the product complex of the gas-phase ligand exchange BBr3 + Al(N(CH3)2)3 → BBr2N(CH3)2 + Al(N(CH3)2)2Br (singlet) was studied in ωB97M-V//ωB97X-D3(BJ) (remark: not checked against measurements), where its enthalpy minus the summed enthalpies of the isolated reactants, all at 298 K equals -316.5 kJ/mol.
the encounter complex for gas-phase conversion of HfH$_{3}$Cl and BH$_{3}$ into HfH$_{4}$ and BH$_{2}$Cl by ligand exchange (S = 0) was studied in PW6B95-D3(BJ)//ωB97X-D3(BJ) (remark: not checked against measurements), where its enthalpy minus the summed enthalpies of the isolated reactants, all at 298 K equals -249.5 kJ/mol.
Within PBE0-D3(BJ)//ωB97X-D3(BJ), the entrance-channel complex of the gas-phase SiH$_{2}$I$_{2}$ + HN(CH$_{3}$)$_{2}$ → SiHI$_{2}$N(CH$_{3}$)$_{2}$ + H$_{2}$ protolysis (S = 0) (remark: not checked against measurements) is found to have an enthalpy minus the summed enthalpies of the isolated reactants, all at 298 K of -37.8 kJ/mol.
the product complex of the gas-phase abstraction Sc(acac)3 + OH → Sc(CH3C(O)CHC(CH2)O)(acac)2 + H2O (doublet; acac: acetylacetonate) was studied in PW6B95-D3(BJ)//ωB97X-D3(BJ) (remark: not checked against measurements), where its enthalpy minus the summed enthalpies of the isolated reactants, all at 298 K equals -128.1 kJ/mol.
Within r²SCAN-D4//ωB97X-D3(BJ), the reactant complex of the gas-phase reaction Mo(MeCp)(CO)(NO) + Si(OH)(CH3)(OSiH3)2 → MoH(OSi(CH3)(OSiH3)2)(MeCp)(CO)(NO) (singlet; second reactant: a molecular model of a silanol beside a methyl; surface modeled: a low-k organosilicate) (remark: not checked against measurements) is found to have an enthalpy minus the summed enthalpies of the isolated reactants, all at 298 K of -174.8 kJ/mol.
Within PW6B95-D3(BJ)//ωB97X-D3(BJ), the reactant complex of the gas-phase abstraction Ru(C6H6)(chd) + F → Ru(cyclo[CH2CHCHCHCHCH])(C6H6) + HF (doublet; chd: 1,3-cyclohexadiene) (remark: not checked against measurements) is found to have an enthalpy minus the summed enthalpies of the isolated reactants, all at 298 K of -237.0 kJ/mol.
the gas-phase ReCl$_{5}$ + Al(CH$_{3}$)$_{3}$ ligand-exchange product complex before dissociation into Re(CH$_{3}$)Cl$_{4}$ and Al(CH$_{3}$)$_{2}$Cl (spin triplet) was studied in PBE0-D3(BJ)//ωB97X-D3(BJ) (remark: not checked against measurements; strong spin-orbit coupling is left out), where its enthalpy minus the summed enthalpies of the isolated reactants, all at 298 K equals -186.6 kJ/mol.
the reactant complex of the gas-phase ligand exchange Ni(acac)2 + SiCl4 → Ni(acac)Cl + SiCl3OC(CH3)(CHC(CH3)(O)) (triplet; acac: acetylacetonate) was studied in ωB97M-V//ωB97X-D3(BJ) (remark: not checked against measurements; a ground state's spin is unsure), where its enthalpy minus the summed enthalpies of the isolated reactants, all at 298 K equals -25.5 kJ/mol.